Calculated properties

hexagonal Ti<sub>2</sub>W<sub>3</sub>N<sub>5</sub> (titanium tungsten nitride) (P-6m2) / MS-PBEl / density of states within about 0.4 eV of the Fermi level 0.286 states/eV per atom